Computed values

crystal & symmetry & case & functional & remark & surface energy [J/m²] \\
\hline
Fe2IrAl3 & P4/mmm & (110) surface, 4.1 Å film & MACE-MPA-0 (machine-learned potential) & - & 1.72 \\
tetragonal intermetallic Sc₂ZnAl & P4/mmm & (110) surface, 4.7 Å film & DFT-PBEsol & - & 1.48 \\
monoclinic AgCuO₂ (silver copper oxide) & P2₁/c & (010) surface, 6.5 Å film & DFT-PBEsol & - & 1.24 \\
CaPdIn2 & Cmcm & (001) surface, 11.6 Å film & LDA (VWN) & doubtful: it includes the strain energy of another functional's geometry & 1.24 \\
tetragonal intermetallic Ca₄Ir & I4₁/amd & (001) surface, 8.1 Å film & DFT-PBEsol & - & 0.56 \\
Ta2AuAl & I4/mmm & (100) surface, 7.8 Å film & r²SCAN+SOC & doubtful: it includes the strain energy of another functional's geometry & 2.34 \\
monoclinic SrSbO₂Cl & P2₁/m & (010) surface, 6.2 Å film & SevenNet-0 (machine-learned potential) & - & 0.39 \\
monoclinic intermetallic Au₃Sn₂Bi & P2₁/m & (010) surface, 8.4 Å film & DFT-PBEsol & - & 0.57 \\
tetragonal Zr₂Sr₂Sb₂OF₂ & I4/mmm & (100) surface, 6.5 Å film & BLYP & doubtful: it includes the strain energy of another functional's geometry & 0.85 \\
tetragonal intermetallic MnFe₂Ni₂ & P4/mmm & (110) surface, 5.2 Å film & MACE-MPA-0 (machine-learned potential) & - & 2.35 \\
trigonal TiMo₃Ga₂C₂ (titanium molybdenum gallium carbide) & P3m1 & (112̄0) surface, 7.6 Å film & PET-MAD-S 1.6 (machine-learned potential) & - & 2.46 \\
tetragonal GeSiO₄ & P4̄2₁m & (001) surface, 5.6 Å film & rigid-ion Morse (force field) & - & 1.22 \\
KO3Br & R3m & (11-20) surface, 5.9 Å film & DFT (LDA) & - & 0.29 \\
TiIn & Pmma & (110) surface, 10.2 Å film & DFT-PBEsol & - & 1.46 \\
rhombohedral KTlI₂ (potassium thallium iodide) & R3̄m & (112̄0) surface, 12.3 Å film & MACE-MPA-0 (machine-learned potential) & - & 0.15 \\
rhombohedral CsAuF₆ (cesium hexafluoroaurate) & R3̄ & (112̄0) surface, 11.9 Å film & DFT-HSE06 & - & 0.07 \\
rhombohedral CaCu₂Si (calcium copper silicide) & R3̄m & (101̄0) surface, 3.5 Å film & DFT (LDA) & doubtful: it includes the strain energy of another functional's geometry & 1.48 \\
monoclinic Hf₂TiN₃ (hafnium titanium nitride) & P2₁/m & (100) surface, 5.4 Å film & PET-OMAD-S (machine-learned potential) & - & 2.88 \\
rhombohedral intermetallic Fe₃Pt & R3̄m & (0001) surface, 3.4 Å film & DFT-PBEsol & - & 2.39 \\
hexagonal intermetallic CoNi & P6̄m2 & (112̄0) surface, 3.7 Å film & DFT-PBEsol & - & 2.89 \\
Y4PtZn2Al & R-3m & (11-20) surface, 12.4 Å film & BEEF-vdW & doubtful: it includes the strain energy of another functional's geometry & 1.10 \\
tetragonal TaAs₂ (tantalum diarsenide) & I4/mmm & (110) surface, 9.6 Å film & DFT-r2SCAN & - & 0.62 \\
LaCoO3 & Pnma & (100) surface, 8.0 Å film & DFT-PBEsol & doubtful & 1.21 \\
orthorhombic FeSeO₄ (iron(II) selenate) & Pmn2₁ & (100) surface, 11.9 Å film & BEEF-vdW & not the ground state; doubtful: it includes the strain energy of another functional's geometry & 0.48 \\